Calculated properties

cyclo[CH(SiH)CHCHCHCH](ads) → C5H5(ads) + SiH(ads) over Si-terminated CoSi$_2$ (111)
functional: r2SCAN+rVV10//rev-vdW-DF2
remark: the same calculation in rev-vdW-DF2 missed its lab check; the barrier may be too low, as DFT didn't follow the whole path
E$_a$ from the adsorbed reactant: 0.83 eV

the reaction CF3C(O)2CHC(CF3)O* → CHC(CF3)O* + CF3C(O)O* on Ru(0001)
functional: r2SCAN+rVV10//rev-vdW-DF2
remark: the same calculation in rev-vdW-DF2 missed its lab check
E$_a$ from the adsorbed reactant: 0.64 eV

the reaction SiHI* → SiI* + H* on Si-terminated C49-TiSi2(021) (axes a < c < b)
functional: RPBE//rev-vdW-DF2
E$_a$ from the adsorbed reactant: 0.29 eV

elementary step cyclo[C(CH$_3$)(SiI)CHCHCHCH]* → C5H4Me* + SiI* on the silicon-terminated PtSi(011) surface (cell with b < a < c)
functional: r2SCAN+rVV10//rev-vdW-DF2
remark: the same calculation in rev-vdW-DF2 missed its lab check; the saddle is mainly another motion than the bond's breaking; further bonds break past the saddle
E$_a$ from the adsorbed reactant: 0.99 eV

cyclo[CCHCHCCHCH]_ad → CHCHCCHCHC_ad on the (110) surface of W
functional: r2SCAN+rVV10//rev-vdW-DF2
remark: the same calculation in rev-vdW-DF2 missed its lab check
E$_a$ from the adsorbed reactant: 0.66 eV

conversion of the ring species cyclo[CH(O)CHCHCHCHCH]* to cyclo[CCHCH(O)CHCHCH]* with release of H* onto Rh(211)
functional: RPBE//rev-vdW-DF2
E$_a$ from the adsorbed reactant: 0.90 eV

loss of one O atom from adsorbed CC(O)CC(CF$_2$)O to the surface, forming CCCC(CF$_2$)O* and O*, on Al-terminated CuAl$_2$(001) (θ phase)
functional: RPBE//rev-vdW-DF2
remark: the surface itself rearranges; only an estimate, as no saddle converged
E$_a$ from the adsorbed reactant: 0.57 eV

reaction Ru(tmm)(CO)2* → Ru(CO)2* + tmm* on Al-terminated RuAl(100), tmm: trimethylenemethane
functional: RPBE//rev-vdW-DF2
remark: a bond is so stretched that an adsorbate may be little more than its pieces
E$_a$ from the adsorbed reactant: 0.28 eV

conversion of the ring species cyclo[CH$_2$CH$_2$CH$_2$CH$_2$CH]* to cyclo[CH$_2$CH$_2$CH$_2$CHCH]* with release of H* onto Mo(321)
functional: rev-vdW-DF2
remark: this method missed its lab check
E$_a$ from the adsorbed reactant: 0.15 eV

C$_2$H$_5$* → C$_2$H$_4$* + H* on Ir(111)
functional: r2SCAN+rVV10//rev-vdW-DF2
remark: the same calculation in rev-vdW-DF2 missed its lab check
E$_a$ from the adsorbed reactant: 0.36 eV

reaction SiF* → F* + Si* on Si-terminated NbSi$_2$(10$\bar{1}$2)
functional: RPBE//rev-vdW-DF2
remark: the surface itself rearranges
E$_a$ from the adsorbed reactant: 1.42 eV

decomposition of surface-bound SiIN(CH$_3$)$_2$ to surface-bound N(CH$_3$)$_2$ and SiI on silicon-terminated TaSi$_2$(10$\bar{1}$2)
functional: RPBE//rev-vdW-DF2
E$_a$ from the adsorbed reactant: 0.37 eV

hydrogen transfer from adsorbed CH$_3$OH to the Si-terminated (10$\bar{1}$1) surface of hexagonal MoSi$_2$ to form adsorbed CH$_2$OH
functional: RPBE//rev-vdW-DF2
E$_a$ from the adsorbed reactant: 1.58 eV
saddle-point energy with respect to the gaseous reactant: 1.54 eV

Al–F scission step Al(CH$_3$CH(CH$_2$)CH$_3$)F(a) → Al(CH$_3$CH(CH$_2$)CH$_3$)(a) + F(a) on the γ-TiAl(110) slab with Al termination
functional: r2SCAN+rVV10//rev-vdW-DF2
remark: the same calculation in rev-vdW-DF2 missed its lab check; the slab's lower magnetic state isn't used
E$_a$ from the adsorbed reactant: 0.50 eV

Ni(111): SiH$_2$OC(CH$_3$)(CHC(CH$_3$)(O))* -> SiHOC(CH$_3$)(CHC(CH$_3$)(O))* + H*
functional: r2SCAN+rVV10//rev-vdW-DF2
remark: the same calculation in rev-vdW-DF2 missed its lab check
E$_a$ from the adsorbed reactant: 0.03 eV

the reaction cyclo[C(CH2CH3)(SiI2)CHCHCHCH]* → cyclo[C(CH2CH3)(SiI)CHCHCHCH]* + I* on Si-terminated IrSi(011) (axes b < a < c)
functional: rev-vdW-DF2
remark: this method missed its lab check
E$_a$ from the adsorbed reactant: 0.14 eV

reaction SiCl$_2$CH$_3$* → CH$_3$* + SiCl$_2$* on Si-terminated MnP-type RhSi(011) (axes b < a < c)
functional: r2SCAN+rVV10//rev-vdW-DF2
remark: the same calculation in rev-vdW-DF2 missed its lab check
E$_a$ from the adsorbed reactant: 0.89 eV

the reaction CH3OH* → CH2OH* + H* on Al-terminated Al3Ta(110)
functional: rev-vdW-DF2
remark: this method missed its lab check
E$_a$ from the adsorbed reactant: 1.63 eV
saddle-point energy with respect to the gaseous reactant: 0.89 eV

surface reaction CH$_3$C(N)NCH(CH$_2$)CH$_2$_ads → CH$_3$C(N)NCH(CH)CH$_2$_ads + H_ads on CoAl(110), Al/Co termination
functional: r2SCAN+rVV10//rev-vdW-DF2
remark: the same calculation in rev-vdW-DF2 missed its lab check; the slab's lower magnetic state isn't used
E$_a$ from the adsorbed reactant: 0.50 eV

decomposition SiH$_3$Cl* → SiH$_2$Cl* + H* over Ni-terminated δ-Ni$_2$Si(100), indexed with b < a < c
functional: r2SCAN+rVV10//rev-vdW-DF2
remark: the same calculation in rev-vdW-DF2 missed its lab check; it probably has a faster way to split
E$_a$ from the adsorbed reactant: 0.04 eV
saddle-point energy with respect to the gaseous reactant: -2.08 eV

the reaction MoO(NH3)Cl2* → MoO(NH2)Cl2* + H* on Mo/N-terminated β-Mo2N(001)
functional: r2SCAN+rVV10//rev-vdW-DF2
remark: the same calculation in rev-vdW-DF2 missed its lab check
E$_a$ from the adsorbed reactant: 0.80 eV

CHCHC(CHC)CHC* → CCHC(CHC)CHC* + H* on Co(0001)
functional: RPBE//rev-vdW-DF2
E$_a$ from the adsorbed reactant: 0.62 eV

surface reaction SiF$_3$N(CH$_3$)$_2$_ads → SiF$_2$N(CH$_3$)$_2$_ads + F_ads on NiSi(111), Ni/Si termination
functional: rev-vdW-DF2
remark: this method missed its lab check; the saddle is mainly another motion than the bond's breaking
E$_a$ from the adsorbed reactant: 0.47 eV
saddle-point energy with respect to the gaseous reactant: -0.20 eV